[PBE+D3(BJ)] WPCl (space group P-6m2), at 0.5 GPa: relative volume change = -0.785 %
[DFT-PBE] Ga5PAs2Sb2 (space group R3m), at 3 GPa: relative volume change = -4.747 %